## Ra4TeSeF4 (Cmmm)
SOGGA results
shear sound speed (polycrystalline): 1.620 km/s
θD from elastic constants: 180.4 K

## SbInO₃ (Pnma)
DFT (PBEsol) results
shear sound speed (polycrystalline): 2.787 km/s
θD from elastic constants: 391.4 K

## Ga4Al2N4SbP (Cm)
PET-OMat-S (machine-learned potential) results
shear sound speed (polycrystalline): 3.502 km/s
θD from elastic constants: 470.4 K

## Ga₅N₃PAs (Imm2)
DFT (PBEsol) results
shear sound speed (polycrystalline): 3.378 km/s
θD from elastic constants: 456.6 K